According to r2SCAN+SOC, Au substituting for Sb in rhombohedral Sb in R-3m (6.25% Au) has a density of states N(E) averaged over approximately EF ± 0.4 eV of 0.377 states/eV per atom. According to HSE06 hybrid DFT, La incorporated on the Y sublattice (15-fold site) in Y5Sb3 in P6_3/mcm, no. 193 (1 in every 20 substituted) has a density of states N(E) averaged over approximately EF ± 0.4 eV of 0.614 states/eV per atom.